With transition-state theory on PBEsol, we obtain for a single Nb adatom at an A step (with a square microfacet) of Pt(111) (remark: the same calculation in r2SCAN+rVV10 missed its lab check on barriers; the adatom is metastable, as it's lower once it enters or rearranges the surface) an edge-diffusion jump rate per path along the base of the step at 25 °C of 2.1e-05 s⁻¹, an edge-diffusion jump rate per path along the base of the step at 100 °C of 0.064 s⁻¹, an edge-diffusion jump rate per path along the base of the step at 250 °C of 610 s⁻¹ and an edge-diffusion jump rate per path along the base of the step at 400 °C of 97000 s⁻¹. With LDA, we obtain for TiO2 in the anatase structure with Ti-site substitution of 1 C per 16 f.u. (stress-free, space group P1, the ideal anatase cell's axes a ≤ b) (remark: the same calculation in r2SCAN+rVV10 missed its lab check; the cell is polar, so this may be a frozen ferroelectric's response) a frequency of the a-polarised soft phonon of 262 1/cm, a soft-mode frequency along the b axis of 253 1/cm, a soft-mode frequency ωs in the c direction of 340 1/cm, a relative weight of the soft mode in the phonon part of the permittivity (E ∥ a) of 0.10, a ratio of the soft-mode dielectric strength to the ionic permittivity along b of 0.13 and a relative contribution of the soft mode to the lattice dielectric constant along c of 0.28. Calculations on Eu-doped monoclinic HfO2 (P21/c) with Eu on 12.5% of cation sites and charge-compensating vacancies on 3.12% of O sites (stress-free, one quasi-random Hf28Eu4O62 cell) with HSE06 on r2SCAN+rVV10 geometries (remark: not checked against measurements) yield an energy relative to the polar o-phase (Pca2_1) of -38.5 meV per formula unit. With r2SCAN ΔSCF on r2SCAN+rVV10 geometries, we obtain for a surface Ir atom (bonded to 9 Ir, and to Cl of the adsorbate; 1.2 Å below the adsorbate-free surface's top heavy atom; one of 3 alike) beside reacted SOCl2 (split into ClOS (on Ir and O) and Cl (on Ir)) on Ir(111), with a quarter layer of O in fcc hollows (2×2) (coverage 0.98 per nm²) (remark: other products may be lower) a BE(Ir 4f7/2) relative to the Fermi edge with single-line experimental calibration of 60.58 eV, an EB(Ir 4f7/2) − EB(substrate Ir 4f7/2) of -0.23 eV, an initial-state component of the Ir 4f7/2 binding energy shift with respect to the substrate line of -0.24 eV and a screening component of the substrate-referenced iridium 4f7/2 binding-energy shift of 0.01 eV. With r2SCAN + T-matrix and Boltzmann transport, we obtain for palladium incorporated on the silicon sublattice in 4H-SiC (P6_3mc) (4H polytype, hexagonal (h) Si site, charge +2, no free-carrier scattering, 1e20 defects/cm³) (remark: this method missed its lab check on dopants that give free carriers) a mean rate of pure mass-difference scattering of phonons by defects at 2 THz of 0.69 ns⁻¹, a mean rate of pure mass-difference scattering of phonons by defects at 3 THz of 5.1 ns⁻¹, a mean rate of pure mass-difference scattering of phonons by defects at 4 THz of 31 ns⁻¹, a mean rate of pure mass-difference scattering of phonons by defects at 6 THz of 370 ns⁻¹, a mean rate of pure mass-difference scattering of phonons by defects at 8 THz of 86 ns⁻¹ and a mean rate of pure mass-difference scattering of phonons by defects at 12 THz of 63 ns⁻¹. Calculations on an O atom (bonded to S and Zn of the surface; O-surface S 1.51 Å, O-surface Zn 1.96 Å; one of 2 alike) of reacted O3 (split into 3 × O (on S and Zn)) on bare zinc-blende ZnS(110) (coverage 0.82 per nm²) with PBEsol ΔSCF on r2SCAN+rVV10 geometries (remark: its lab check passed, but had no case like this; other products may be lower) yield an EB(O 1s) (adsorbate-free surface E_vac = 0, calibrated to one experimental line) of 536.63 eV. With PBEsol on rescaled r2SCAN geometries, we obtain for sulfur hopping between interstitial positions in TiSi (Pnma) (remark: not checked against measurements) a diffusion barrier along [010] without ZPE correction of 1.58 eV and a diffusion barrier along [010] with r2SCAN zero-point correction of 1.57 eV. With r²SCAN, we obtain for a Ga atom (bonded to 5 O; 2.43 Å from the defect) at interstitial H (charge -1; as a hydroxyl; nearest metals Ga at 2.4 Å, In at 2.5 Å, Ga at 2.7 Å, Zn at 2.7 Å and In at 2.7 Å) in amorphous 2:1:1 indium-gallium-zinc oxide (remark: such values missed their lab check; a learned potential made the glass; metals trap two of the electrons, and in HSE06 such forms are almost never as stable as charge +1; includes a lasting rearrangement of the glass) a ⁷¹Ga C_Q of -15.8 MHz and an asymmetry parameter η of the electric field gradient tensor of 0.62. Calculations on an intermediate of the gas-phase ligand exchange RuF5 + SiH2I2 → RuF4I + SiH2FI (quartet, with both the old and the new bonds) with PW6B95-D3(BJ)//ωB97X-D3(BJ) (remark: not checked against measurements) yield an enthalpy minus the summed enthalpies of the isolated reactants, all at 298 K of -99.0 kJ/mol. Calculations on V-substituted ZnO (P63mc, Zn-site dopant fraction 2.78%, dopant concentration 1.2×10²¹ cm⁻³) (periodic array of neutral dopants, at the undoped r2SCAN lattice, no spin-orbit coupling) with TASK on r2SCAN geometries (remark: not checked against measurements; one dopant per cell can't show mixed charge states) yield a number of free electrons donated by each dopant atom of 1. With r²SCAN, we obtain for a Zn atom (with a share of the trapped electrons; neighbours O at 2.06 and 2.06 Å; nearest metal Ga at 2.95 Å; 4.62 Å from the defect) at an O vacancy holding one H (charge -1; as H on metal; the missing O was bonded to 2 In, 1 Ga and 1 Zn; nearest metals Zn at 1.9 Å, In at 2.3 Å, In at 2.3 Å, Ga at 2.5 Å and In at 3.4 Å) in amorphous 1:2:1 indium-gallium-zinc oxide (remark: not checked against measurements; a learned potential made the glass; it may ionize in a larger cell; metals trap two of the electrons, and in HSE06 such forms are almost never as stable as charge +1; without the cell's charged background, about 0.2 eV higher per unit of positive charge; with the core hole its sign may differ) a Zn 1s binding energy shift without final-state effects, relative to the Zn average in the defect-free film of 0.75 eV and a defect-induced initial-state shift in the Zn 1s binding energy of the same atom of 0.15 eV. Calculations on Te on As's site next to a vacancy of As in CuAu-I ordered InGaAs2 (P-4m2) (In and Ga in alternate (001) planes (the real alloy is mostly random), charge 0) with r²SCAN (remark: such values missed their lab check; one k-point can split like atoms by about 0.3 eV) yield an initial-state As 3d core-level binding-energy shift relative to the perfect crystal (single atom 5.6 Å from the defect center, lower value of the 2 inequivalent sites at that distance) of 0.00 eV and an initial-state ΔEB(As 3d) w.r.t. perfect crystal (one atom at r = 5.6 Å from defect center, higher-valued of 2 site types at this r) of 0.20 eV. Calculations on the reaction Sn* + 4 F* + 3 C2H6(g) → Sn vacancy + SnF(C2H5)3(g) + 3 HF(g) at a top Sn atom (originally bonded to 6 F) on SnF4(001) facet (1.65 nm² cell) with ωB97M-V//r2SCAN+rVV10 (remark: r2SCAN+rVV10 missed its lab check on which materials etch) yield a ΔE_rxn per atom removed (overall reaction) of 6.26 eV. With r²SCAN, we obtain for silicon incorporated on the aluminum sublattice neighboring the aluminum vacancy in alpha-Al2O3 (R-3c) (charge 0, C3 symmetry) an average Si–O bond length over 3 bonds to the defect Si of 1.758 angstrom and a total spin magnetic moment of 2 μB. With r2SCAN ΔSCF on r2SCAN+rVV10 geometries, we obtain for a Ru atom (in HO2Ru; bonded to H and 2 O, and to C of the surface) of reacted RuO4 (split into HORu (with H from the slab, on C) and 3 × O (on Si)) on CH3-terminated Si(111) (one CH3 per surface Si atom) (coverage 0.87 per nm²) (remark: not checked against measurements; other products may be lower; less sure for a transition metal in a compound) a Ru 3d5/2 CLS in the initial-state approximation, relative to Ru bonded to 4 O in an isolated RuO4 molecule of -7.94 eV. Calculations on the reaction NH3(g) → NH2* + H* (dissociative adsorption; NH2 goes to the Al atom and H to the As atom) at two bonded surface atoms (bare Al and bare As) on clean AlAs(110) (1.36 nm² cell) with r2SCAN+rVV10 (remark: not checked against measurements) yield an adsorption energy prior to reaction (negative values indicate binding) of -1.80 eV and a final-state energy referenced to the separated reactants of -0.39 eV. With r²SCAN, we obtain for an H atom (neighbours Ga at 1.62 Å (which has 3 O), Zn at 1.89 Å (3 O); nearest O at 2.74 and 2.78 Å) at an O vacancy holding one H (charge +1; as H on metal; the missing O was bonded to 2 Ga and 1 Zn; nearest metals Ga at 1.7 Å, Zn at 2.0 Å, Ga at 2.9 Å, Zn at 3.1 Å and Ga at 3.4 Å) in amorphous Ga-Zn mixed oxide with a molar Ga-to-Zn ratio of 1:5 (remark: such values missed their lab check, which had only other elements; a learned potential made the glass) a ²H quadrupolar coupling constant (C_Q) of 0.062 MHz and an asymmetry parameter η of the electric field gradient tensor of 0.33. Calculations on a regular O atom near the interface of amorphous Al2O3 on SnO(001) (2.7 Å into the amorphous Al2O3 from interface 1, total charge +1, reaction: O-H → H on another O, sought towards the channel's middle) with HSE06+D3(BJ) (remark: one path at one site in one model; not checked against measurements) yield a forward reaction barrier of 0.79 eV, a reverse barrier of 2.19 eV and a ΔE_rxn of -1.40 eV. With rev-vdW-DF2, we obtain for the reaction SiH3Cl* → SiH2Cl* + H* on Ru/Si-terminated CsCl-type RuSi(110) precovered with 13.4 O per nm² (0.97 nm² cell) (remark: this method missed its lab check on clean surfaces' barriers; the layer has a lower arrangement that the search missed; the surface itself rearranges; counts from the reactant's rearranged layer; may include a further rebuilding of the surface; it binds differently on the clean surface) a coverage-induced shift of the transition-state energy from its clean-surface value, both relative to the gas phase of 2.59 eV. Calculations on a substitutional niobium impurity in Ge (charge +1, Nb relaxed off the site, like an interstitial beside a vacancy, no free-carrier scattering) with r2SCAN + T-matrix and Boltzmann transport (remark: this method missed its lab check on dopants that give free carriers; rough, as its electronic state depends on the k-points) yield a defect concentration nd that lowers κL by 10% at 300 K of 5.7e+18 cm^-3 and a defect concentration nd that lowers κL by 50% at 300 K of 9e+19 cm^-3. With a mean-field microkinetic model on rev-vdW-DF2 (worse than guessing on published processes), we obtain for thermal ALD of Mo on Mo(111) from MoO2I2, then SiH4 (doses: 10 Pa for 2 s then 100 Pa for 10 s, with 5 s purges) (remark: this model missed its lab check; a real surface may go on oxidising; no growth of Mo, with solid SiO2 favoured; that may be false, as this functional puts deposition too far uphill; the precursor alone deposits more if its residues can form a compound) a net growth per cycle of molybdenum at a deposition temperature of 300 °C of 0.00 atoms/nm² and a net growth per cycle of molybdenum at a deposition temperature of 400 °C of 0.00 atoms/nm². Calculations on HfO2 (polar orthorhombic, No. 29) doped with Y and W on 6.25% and 3.12% of the cation sites respectively (stress-free, one quasi-random Hf29Y2WO64 cell, uniform polarization reversal with oxygen crossing the cation planes, through Pbcm) with LDA (remark: not checked against measurements) yield an energy barrier for polarization reversal of 160.7 meV per formula unit, an E_reversed − E_initial (dopants fixed in place) of 0.6 meV per formula unit and a Ps along c (ΔP/2) of 67.5 μC/cm². With PBEsol on r2SCAN geometries, we obtain for Rh dissolved in MoC (P-6m2) (rich limits set by the pure elements or spontaneous vacancies, ignoring other compounds) (remark: not checked against measurements) a Q_int (equilibrium, Mo-rich, from the most stable site) of 8.20 eV and a Q_int (equilibrium, C-rich, from the most stable site) of 8.65 eV. With HSE, we obtain for aluminum incorporated on the hafnium sublattice neighboring aluminum incorporated on the hafnium sublattice in monoclinic HfO2 (net spin 0 μB at charge 0 and 1 μB at charge -1, in a metastable form at charge -1) (remark: a lower electronic state was found; one charge is never the lowest (negative U); from an extrapolated curve; such values missed their lab check) a lattice relaxation energy in charge state -1, starting from the relaxed structure of charge state 0 of 4.15 eV and a SHR in charge state -1, from the geometry of charge state 0 of 130. Calculations on zinc incorporated on the tin sublattice in rutile SnO2 (net spin 3 μB at charge +1 and 2 μB at charge 0) with HSE (remark: the same atoms are lower as another defect; the carrier changes its orbital on the way; such barriers missed their lab check, and real ones can be far lower) yield a Marcus barrier for conduction-band electron capture by the +1 charge state of 0.48 eV and a Marcus hole-capture barrier, q = 0 of 0.06 eV. With r2SCAN on HSE06 geometries, we obtain for scandium incorporated on the aluminum sublattice neighboring the nitrogen vacancy in AlN (charge -1, spin 1, about Cs symmetry, nucleus: Al with 4 N at 1.86 to 1.90 Å, 5.3 Å from the atom with the most spin, mean of 2 alike) (remark: the isotropic part lacks core polarization) an isotropic hyperfine parameter a for ²⁷Al of 14.1 MHz and a ²⁷Al anisotropic hyperfine constant b (A∥ = a + 2b) of 0.95 MHz. With PBEsol on rescaled r2SCAN geometries, we obtain for an isolated 0.43 nm thick (111) slab of IrAl (Pm-3m) (5 atomic layers, both faces Al-terminated, 300 K, current along [10-1]) (remark: not checked against measurements) a Sharvin conductance per unit width of 3.64 G₀/nm, a Sharvin conductance per unit area of 0.653 ×10¹⁵ S/m², an area-normalized ballistic conductance relative to bulk of 2.04 and a conductivity normalised by its bulk value at the same constant τ of 0.976. With DD-r2SCAN, we obtain for gold incorporated on the zirconium sublattice in monoclinic ZrO2 (net spin 1 μB at charge 0 and 0 μB at charge -1) (remark: one charge is never the lowest (negative U); such values missed their lab check) a photoluminescence linewidth at 0 K for recombination of a conduction-band electron with the defect in charge state 0 of 0.61 eV. With r²SCAN, we obtain for wurtzite Zn0.67Mg0.33O with Be on 4.17% of the cation sites (stress-free, one quasi-random Zn30Mg16Be2O48 cell, single domain) (remark: not checked against measurements) a stress-form piezoelectric constant (e33) of 1.38 C/m², a stress-form piezoelectric constant (e31) of -0.62 C/m², a stress-form piezoelectric constant (e15) of -0.45 C/m² and an effective piezoelectric stress coefficient e31,f of a clamped film of -1.35 C/m². Calculations on a surface O atom (bonded to Si, and to Al of the adsorbate; 0.3 Å below the adsorbate-free surface's top heavy atom) beside the adsorbed product of the step O-AlEt2* + O3 → O-AlEt(OOOEt)* (earlier: AlEt3 monomer binds at O-H and loses Et as C2H6) on SiO2(101) (α-cristobalite, single SiOH: 4.9 nm⁻²) (coverage 0.61 per nm²) with r2SCAN on r2SCAN+rVV10 geometries (remark: the product may have lower forms) yield a Bader atomic charge q(O) in the electronic ground state of -1.62 e and a Q_Bader of O (final state, incl. core-hole charge) of -0.89 e. With RPBE on r2SCAN geometries, we obtain for one impact of a neutral 50 eV Ar atom on reconstructed β-Si3N4(0001) surface, free of adsorbates (incident at 55° from the normal, on a line that passes 0.82 Å from N 0.5 Å below the top and 1.53 Å from Si 1.9 Å below the top, slab at 0 K, at the moment of the greatest force on the projectile) (remark: not checked against measurements; one trajectory, not a mean) a potential energy referenced to the undisturbed surface and a distant projectile of 27.02 eV. Calculations on P on Si's site next to P on Si's site in HfSiO4 (I41/amd) (charge +1, spin 1/2, about C1 symmetry, nucleus: P with 4 O at 1.54 Å, part of the defect, 3.47 Å from the atom with the most spin) with r2SCAN on HSE06 geometries (remark: this charge is never the stable one; the isotropic part lacks core polarization) yield an isotropic hfcc a(³¹P) of -0.43 MHz and a b(³¹P) (A∥ = a + 2b) of 0.78 MHz.